Zr3Mo3Si2 in R32 (biaxially strained by +2% in the (0001) plane, cell otherwise fixed) was studied in DFT (PBEsol), where its density of states within about 0.2 eV of the Fermi energy equals 1.071 states/eV per atom, its strain-induced change in total energy equals 15.18 meV atom⁻¹ and its average in-plane stress (tensile positive) equals 7.184 GPa.